aqueous cleavage of the Si-N bond of Si(NHSiH3)3-NH2 (a cluster model of silicon nitride) by H2O2 (keeping its O-O bond), associative attack at 1 molar etchant, with 3 more water molecules included explicitly by LC-ωPBE-D3(BJ)/SMD//B3LYP-D4 (remark: this method missed its lab check; ωB97M-V's Si-N barriers are far below those from measured etch rates) → Gibbs energy of activation at 25 °C taken as the largest increase from the reactants or any preceding minimum 55.4 kJ mol⁻¹, log10 of the Eyring rate constant per bond (s⁻¹) at 25 °C and 1 M etchant 3.1
H2SO4-aided reaction of Si(OH)3-NH2 (SiN cluster model) with liquid water to break the Si-N bond, associative route in 1 M pre-associated etchant with 3 extra explicit solvent waters by r2SCAN-D4/SMD//B3LYP-D4 (remark: this method missed its lab check; ωB97M-V's Si-N barriers are far below those from measured etch rates) → Gibbs free energy of activation ΔG‡ at 25 °C for the greatest climb from the reactants or any previously reached minimum (whether or not on the path) 32.2 kJ mol⁻¹, log10 of the pseudo-first-order Eyring rate constant per bond in s⁻¹ at 25 °C and 1 mol/L preassociated etchant 7.1
H3O⁺-assisted Si–O bond cleavage by HF in the low-k organosilicate cluster model Si(CH3)2(OH)-OSiH3 in aqueous solution, explicit solvation by 3 extra waters, 1 molar etchant in preassociated form, direct channel, not via an adduct by PBE0-D3(BJ)/SMD//B3LYP-D4 (remark: this method missed its lab check) → Gibbs energy of activation at 25 °C taken as the largest increase from the reactants or any preceding minimum 86.2 kJ mol⁻¹, log10 of the pseudo-first-order Eyring rate constant per bond in s⁻¹ at 25 °C and 1 mol/L preassociated etchant -2.3
hydrolytic cleavage of the silicon–oxygen bond of the SiO2 model compound Si(OSiH3)2(OCH3)-OSiH3 by H2O in an aqueous medium, associative route in pure H₂O, 3 explicit waters in addition to the reactants by PBE0-D3(BJ)/SMD//B3LYP-D4 (remark: this method missed its lab check) → Gibbs energy of activation at 25 °C taken as the largest increase from the reactants or any preceding minimum 82.9 kJ mol⁻¹, log10(k_Eyring/s⁻¹) per bond at 25 °C in pure water -1.7
aqueous cleavage of the Si-O bond of Si(CH(CH3)2)(OH)2-OSiH3 (a cluster model of a low-k film or a silane's monolayer) by acid hydrolysis with H3O⁺, associative attack at 1 molar etchant, with 3 more water molecules included explicitly by ωB97M-V/SMD//B3LYP-D4 (remark: this method missed its lab check; probably too high, as the hydronium must stay beside the bond) → Gibbs energy of activation at 25 °C taken as the largest increase from the reactants or any preceding minimum 94.7 kJ mol⁻¹, log10 of the Eyring rate constant per bond (s⁻¹) at 25 °C and 1 M etchant -3.8, log10 of the dilute-limit bimolecular TST rate constant per bond in M⁻¹ s⁻¹ at 25 °C -3.8
cleavage of the Si–O bond by HF in water for the SiF3-OSiH3 cluster model of SiO2, associative attack at 1 molar etchant, with 3 more water molecules included explicitly by r2SCAN-D4/SMD//B3LYP-D4 (remark: this method missed its lab check) → Gibbs energy of activation at 25 °C taken as the largest increase from the reactants or any preceding minimum 28.6 kJ mol⁻¹, log10 of the Eyring rate constant per bond (s⁻¹) at 25 °C and 1 M etchant 7.8
aqueous oxidation of the Si-H bond of Si(SiH3)(CH3)(OH)-H (a cluster model of silicon with carbon) by peracetic acid, 3 extra explicit H2O, [etchant] = 1 M, one-step oxidation, not the lowest path found by PBE0-D3(BJ)/SMD//B3LYP-D4 (remark: this method missed its lab check) → Gibbs energy of activation at 25 °C taken as the largest increase from the reactants or any preceding minimum 94.5 kJ mol⁻¹
aqueous cleavage of the Hf-O bond of Hf(OH)3-OZr(OH)3 (a cluster model of doped or mixed HfO2) by H2O2 (keeping its O-O bond), 3 additional explicit waters, etchant concentration 1 mol L⁻¹, via initial coordination of the entering ligand to the metal, not the lowest route located by ωB97M-V/C-PCM//B3LYP-D4 (remark: this method missed its lab check; the metal has fewer neighbors than in many solids, so may react far more easily than its film; the metal may hold too few waters; ωB97M-V's barriers on metals are below measured ones; forms with a further bridge, which can be much lower, were left out) → Gibbs energy of activation at 25 °C taken as the largest increase from the reactants or any preceding minimum 79.8 kJ mol⁻¹
Hf-O bond breaking by H2O2(aq), without O-O scission, in HfO2 modeled as a Hf(OH)3-OHf(OH)3 cluster, 3 extra explicit H2O, [etchant] = 1 M, incoming ligand coordinates to the metal first by PBE0-D3(BJ)/SMD//B3LYP-D4 (remark: this method missed its lab check; the metal has fewer neighbors than in many solids, so may react far more easily than its film; the metal may hold too few waters; ωB97M-V's barriers on metals are below measured ones; forms with a further bridge, which can be much lower, were left out) → Gibbs energy of activation at 25 °C taken as the largest increase from the reactants or any preceding minimum 47.6 kJ mol⁻¹, log10 of the Eyring rate constant per bond (s⁻¹) at 25 °C and 1 M etchant 4.5
aqueous cleavage of the Ge-H bond of GeH(GeH3)2-H (a cluster model of germanium) by water (helped by H3PO4), 3 more waters included explicitly, 1 mol dm⁻³ etchant, proceeds directly with no adduct by r2SCAN-D4/SMD//B3LYP-D4 (remark: this method missed its lab check; ωB97M-V's barriers for Ge and SiGe are far above those from measured etch rates) → Gibbs energy of activation at 25 °C taken as the largest increase from the reactants or any preceding minimum 143.2 kJ mol⁻¹, log10 of the Eyring rate constant per bond (s⁻¹) at 25 °C and 1 M etchant -12.3
Ge–H bond scission by OH⁻(aq) in the Ge(GeH3)2(OH)-H cluster model of germanium, 3 additional explicit water molecules, 1 M etchant, associative pathway, not the lowest path found by ωB97M-V/SMD//B3LYP-D4 (remark: this method missed its lab check; ωB97M-V's barriers for Ge and SiGe are far above those from measured etch rates) → Gibbs energy of activation at 25 °C taken as the largest increase from the reactants or any preceding minimum 106.7 kJ mol⁻¹
aqueous cleavage of the Si-C bond of Si(OH)3-CH2Cl (a cluster model of a low-k film, as made or after a plasma) by acid hydrolysis with H3O⁺, 3 more waters included explicitly, 1 mol dm⁻³ etchant, proceeds directly with no adduct by LC-ωPBE-D3(BJ)/SMD//B3LYP-D4 (remark: this method missed its lab check; probably too high, as the hydronium must stay beside the bond) → Gibbs energy of activation at 25 °C taken as the largest increase from the reactants or any preceding minimum 201.0 kJ mol⁻¹, log10 of the Eyring rate constant per bond (s⁻¹) at 25 °C and 1 M etchant -22.4